amorphous 3:1:2 indium-gallium-zinc oxide, O atom (neighbours Ga at 1.85 Å (which has 4 O), In at 2.13 Å (3 O), In at 2.14 Å (5 O); 3.47 Å from the defect) at an O vacancy holding one H (charge 0; as H on metal; the missing O was bonded to 2 In and 1 Ga; nearest metals Ga at 1.8 Å, In at 2.4 Å, In at 2.5 Å, Ga at 3.1 Å and Zn at 3.2 Å) | LAK on r2SCAN geometries (remark: not checked against measurements; a learned potential made the glass; it may ionize in a larger cell; this form is never the stable one in HSE06) | isotropic ¹⁷O hyperfine coupling -101 MHz | principal ¹⁷O hyperfine value (smallest in size) -92.0 MHz | principal ¹⁷O hyperfine value (middle in size) -92.0 MHz | principal ¹⁷O hyperfine value (largest in size) -119 MHz
amorphous In-Ga-Zn oxide (In:Ga:Zn = 4:2:3), O atom (neighbours Zn at 1.98 Å (which has 4 O), Zn at 2.03 Å (4 O), In at 2.10 Å (3 O), In at 2.17 Å (4 O); 2.88 Å from the defect) at an O vacancy holding one H (charge 0; as H on metal; the missing O was bonded to 2 In and 1 Zn; nearest metals Zn at 1.8 Å, In at 1.8 Å, In at 3.3 Å, Ga at 3.5 Å and In at 3.5 Å) | LAK on r2SCAN geometries (remark: not checked against measurements; a learned potential made the glass; it may ionize in a larger cell; this form is never the stable one in HSE06) | isotropic ¹⁷O hyperfine coupling -75.0 MHz | principal ¹⁷O hyperfine value (smallest in size) -63.0 MHz | principal ¹⁷O hyperfine value (middle in size) -63.0 MHz | principal ¹⁷O hyperfine value (largest in size) -99.0 MHz